Calculated properties

formula & symmetry & functional & result \\
\hline
Rb₃N₂F₉ & P321, trigonal & r2SCAN+rVV10 & elastic constant C11 12.5 GPa; elastic constant C12 9.2 GPa; elastic constant C13 2.2 GPa; elastic constant C33 19.7 GPa; elastic constant C44 2.4 GPa; elastic constant C14 -0.2 GPa \\
Ba₇Ir(BO₃)₆ & R-3, rhombohedral & r2SCAN & ΔE_hull 2 meV per atom; atomization energy per atom 6.23 eV/atom; volumetric mass density 5.32 g cm⁻³; SOC-corrected formation energy -2.807 eV/atom \\
Mg3MoO6 & R-3 & r2SCAN & bulk modulus B 146 GPa \\
NbAl & P2₁/m, monoclinic & r2SCAN & absorption cross section per unit volume of a small sphere in water from 400 to 700 nm 11 μm²/μm³; absorption cross section per unit volume of a small sphere in water from 700 to 1350 nm 4.8 μm²/μm³ \\
Ca₆RhGa₂ & P-62m, hexagonal & r2SCAN & Ca 3d partial density of states at the Fermi level per eV per Ca atom 0.27; Rh 4d partial density of states at the Fermi level per eV per Rh atom 0.047; Ga 4s partial density of states at the Fermi level per eV per Ga atom 0.021; Ga 4p partial density of states at the Fermi level per eV per Ga atom 0.69 \\
Ca₁₀Sb₄O₃ & I4/mmm, tetragonal & r2SCAN & ⟨ε2^inter⟩ (800–2500 nm) 9.3 \\
CaPdAu & Imma, orthorhombic & r2SCAN & average Bader charge of Ca 1.39 e; average Bader charge of Pd -0.61 e; average Bader charge of Au -0.78 e \\
SrHfZrIr2 & I-4m2 & r2SCAN & hafnium 5d occupation number per atom 3.0; centre of gravity of the occupied Hf 5d states with respect to the Fermi energy -2.48 eV; zirconium 4d occupation number per atom 3.1; centre of gravity of the occupied Zr 4d states with respect to the Fermi energy -2.52 eV; iridium 5d occupation number per atom 8.1; centre of gravity of the occupied Ir 5d states with respect to the Fermi energy -3.03 eV \\